| Formula | Case | Functional | Mixing enthalpy ΔH_mix with respect to Bi2Sb4Te9 and Bi2Sb4Se9 in the same 2D structure [meV per atom] |
|---|---|---|---|
| Bi2Sb4TeSe8 | sheet | PET-OMAD-S (machine-learned potential) | 14.15 |